Computed values

1. cubic perovskite CsCdF3, (001) in-plane biaxial strain of +1%: HSE06@PBE calculated energy gap 5.27 eV